DFT results

[ωB97M-V//r2SCAN+rVV10] α-AlF3(01-12) at its sixfold site, reaction Al* + F* + H2O(g) → Al(OH)* + HF(g) at a top Al atom (originally bonded to 6 F), 1.92 nm² cell (remark: not checked against measurements): ligand uptake energy (negative = exothermic) = 0.05 eV